DFT results

1. Gd₂LuAu₂ (space group No. 127): r2SCAN mass density 11.58 g/cc, energy relative to competing phases 35 meV atom⁻¹, energy of cohesion 4.56 eV per atom, electronic DOS g(EF) 0.79 per eV per atom
2. CaZnSi (space group No. 194), no spin: r2SCAN mass density 3.51 g/cc, energy of cohesion 3.27 eV per atom, electronic DOS g(EF) 0.14 per eV per atom